gaseous Mn(NH2)(CO)3, name: amidotricarbonylmanganese | ωB97X-D3(BJ) | ∠(C–Mn–N)_max 133 °